Calculated properties

compound & system & functional & remark & result \\
\hline
the gas-phase reaction SeH(vinyl) → Se + C2H4 & - & r2SCAN-D4//PBE0-D3(BJ) & not checked against measurements; the saddle lies below the separated products; the products need a change of spin & single-step enthalpy barrier at 298 K 162.7 kJ mol⁻¹ \\
gas-phase reaction Bi(NiPr2)3 → BiH(NiPr2)2 + iPrN=CMe2 & - & ωB97M(2)//PBE0-D3(BJ) & not checked against measurements & single-step enthalpy barrier at 298 K 180.4 kJ mol⁻¹ \\
gas-phase reaction Al(N(CH3)2)2(Me-amd) → AlH(N(CH3)2)(Me-amd) + CH3NCH2 & Me-amd: N,N'-dimethylacetamidinate & RPBE//PBE0-D3(BJ) & the same calculation in ωB97M-V missed its lab check on main-group barriers & single-step activation enthalpy at 298 K 192.6 kJ mol⁻¹ \\
gas-phase protolysis MoCp(CO)2(NO) + HCl → MoCl(CO)2(NO) + CpH & - & PBE0-D3(BJ)//ωB97X-D3(BJ) & the same calculation in ωB97M-V missed its lab check on activation energies & ΔH‡ (298 K, singlet path, vs. separated reactants) 97.9 kJ mol⁻¹ \\
the gas-phase reaction WF6 + SiH3OH → W(OSiH3)F5 + HF & second reactant: a molecular model of a lone silanol, in its smallest model; surface modeled: silica & PBE0-D3(BJ)//ωB97X-D3(BJ) & not checked against measurements & ΔH‡ (298 K, singlet path, vs. separated reactants) 54.6 kJ mol⁻¹ \\
gas-phase abstraction Ru(EtCp)(dmpd) + H → Ru(CH3C(CH2)CHC(CH2)CH2)(EtCp) + H2 & dmpd: 2,4-dimethylpentadienyl & r2SCAN-D4//ωB97X-D3(BJ) & the same calculation in ωB97M-V missed its lab check on activation energies & enthalpic barrier at 298 K from infinitely separated reactants along the doublet reaction path -5.6 kJ mol⁻¹ \\
gas-phase abstraction pathway from SiH(CH3)3 + O to Si(CH3)3 + OH & - & CCSD(T)//ωB97X-D3(BJ) & the same calculation in ωB97M-V missed its lab check on activation energies; a lower saddle may exist & ΔH‡(298 K) relative to separated reactants on the triplet surface 8.2 kJ mol⁻¹ \\
gas-phase reaction ZnMe(tBu) → ZnHMe + Me2C=CH2 & - & CCSD(T)//PBE0-D3(BJ) & not checked against measurements & single-step enthalpy barrier at 298 K 195.8 kJ mol⁻¹ \\
gas-phase reaction TiCp2Cl2 + H2 → TiCp2HCl + HCl & - & ωB97M-V//PBE0-D3(BJ) & not checked against measurements & enthalpy of activation at 298 K (one step, relative to separated reactants) 135.5 kJ mol⁻¹; Gibbs free energy of activation at 298 K and 1 bar (one step, relative to separated reactants) 171 kJ mol⁻¹; Gibbs free energy of activation at 500 K and 1 bar (one step, relative to separated reactants) 196 kJ mol⁻¹; Gibbs free energy of activation at 700 K and 1 bar (one step, relative to separated reactants) 222 kJ mol⁻¹ \\
gas-phase silylation MoH2Cp2 + SiH4 → MoH2(SiH3)Cp + CpH & - & r2SCAN-D4//ωB97X-D3(BJ) & not checked against measurements; the saddle lies below the separated products; part of the path wasn't followed, so the barrier may be higher & ΔH‡ (298 K, singlet path, vs. separated reactants) 151.2 kJ mol⁻¹ \\
gas-phase metathesis of SiH3N(CH3)2 with Al(C2H5)3 yielding SiH2(CH2CH3)(N(CH3)2) and AlH(C2H5)2 & - & PBE0-D3(BJ)//ωB97X-D3(BJ) & not checked against measurements & ΔH‡ (298 K, singlet path, vs. separated reactants) 28.0 kJ mol⁻¹ \\
gas-phase reaction CH3NHCN → CH2NCN + H2 & - & RPBE//PBE0-D3(BJ) & the same calculation in ωB97M-V missed its lab check on main-group barriers & single-step activation enthalpy at 298 K 356.4 kJ mol⁻¹ \\
gas-phase reaction Zn(OiPr)2 + HF → ZnF(OiPr) + iPrOH & - & CCSD(T)//PBE0-D3(BJ) & not checked against measurements; the saddle lies below the separated products; the reactants first form a complex; the barrier from the reactants' complex may be much higher & enthalpy of activation at 298 K (one step, relative to separated reactants) -50.1 kJ mol⁻¹ \\
gas-phase reaction Al(CH3CH(CH2)CH3)F2 → Al(CH3)F2 + CH3CHCH2 & - & ωB97M(2)//PBE0-D3(BJ) & the same calculation in ωB97M-V missed its lab check on main-group barriers & single-step activation enthalpy at 298 K 162.0 kJ mol⁻¹ \\
gas-phase reaction WOCl4 + H2O → WOCl3(OH) + HCl & - & CCSD(T)//PBE0-D3(BJ) & not checked against measurements; the barrier from the reactants' complex may be much higher & enthalpy of activation at 298 K (one step, relative to separated reactants) 18.5 kJ mol⁻¹ \\
gas-phase reaction Si(CH3)3(N(CH3)2) + Si(OH)2(OSiH3)2 → Si(CH3)3(OSi(OH)(OSiH3)2) + HN(CH3)2 & second reactant: a molecular model of a geminal silanol; surface modeled: silica & PW6B95-D3(BJ)//ωB97X-D3(BJ) & not checked against measurements & ΔH‡ (298 K, singlet path, vs. separated reactants) 19.7 kJ mol⁻¹ \\
gas-phase reaction Pt(Me-amd)2 + H2O → Pt(OH)(Me-amd) + HMe-amd & Me-amd: N,N'-dimethylacetamidinato & PBE0-D3(BJ) & not checked against measurements; the saddle lies below the separated products; the barrier from the reactants' complex may be much higher & enthalpy of activation at 298 K (one step, relative to separated reactants) 70.5 kJ mol⁻¹; ΔS_act at 298 K, 1 bar (one step, reactants at infinite separation) -154 J/(mol K) \\
the gas-phase reaction SiEt4 + NH3 → SiEt3(NH2) + C2H6 & - & ωB97M-V//PBE0-D3(BJ) & not checked against measurements; the barrier from the reactants' complex may be much higher & enthalpy of activation at 298 K (one step, relative to separated reactants) 223.1 kJ mol⁻¹; Gibbs free energy of activation at 298 K and 1 bar (one step, relative to separated reactants) 267 kJ mol⁻¹; Gibbs free energy of activation at 500 K and 1 bar (one step, relative to separated reactants) 296 kJ mol⁻¹; Gibbs free energy of activation at 700 K and 1 bar (one step, relative to separated reactants) 324 kJ mol⁻¹ \\
gas-phase ligand exchange RhCp(CO)2 + Al(CH3)3 → Rh(CH3)(CO)2 + Al(CH3)2Cp & - & PBE0-D3(BJ)//ωB97X-D3(BJ) & not checked against measurements; the saddle lies below the separated products; part of the path wasn't followed, so the barrier may be higher & ΔH‡ (298 K, singlet path, vs. separated reactants) 47.3 kJ mol⁻¹ \\
the gas-phase reaction PdCp(allyl) + NH3 → PdCp(NH2) + propene & - & ωB97M(2)//PBE0-D3(BJ) & not checked against measurements; the saddle lies below the separated products; the barrier from the reactants' complex may be much higher & enthalpy of activation at 298 K (one step, relative to separated reactants) 109.0 kJ mol⁻¹ \\
gas-phase reaction Ru(tmm)(CO)2 + C6H5OH → RuH(OC6H5)(tmm)(CO)2 & second reactant: a molecular model of a phenolic hydroxyl; surface modeled: an oxidised carbon mask, or a resist; tmm: trimethylenemethane & ωB97M-V//ωB97X-D3(BJ) & not checked against measurements & ΔH‡(298 K) relative to separated reactants on the triplet surface 237.2 kJ mol⁻¹ \\
metathesis reaction BCl3 + SiH(CH3)3 → BHCl2 + SiCl(CH3)3 in the gas phase & - & PW6B95-D3(BJ)//ωB97X-D3(BJ) & not checked against measurements & ΔH‡ (298 K, singlet path, vs. separated reactants) 55.3 kJ mol⁻¹ \\
the gas-phase reaction Al(CH3)ClF → AlCl + CH3F & - & PBE0-D3(BJ) & the same calculation in ωB97M-V missed its lab check on main-group barriers & single-step activation enthalpy at 298 K 426.9 kJ mol⁻¹; one-step entropy of activation (298 K, 1 bar) 6 J/(mol K) \\
gas-phase reaction SiMe3(OEt) + H2O → SiMe2(OH)(OEt) + CH4 & - & r2SCAN-D4//PBE0-D3(BJ) & not checked against measurements; the barrier from the reactants' complex may be much higher & enthalpy of activation at 298 K (one step, relative to separated reactants) 167.1 kJ mol⁻¹ \\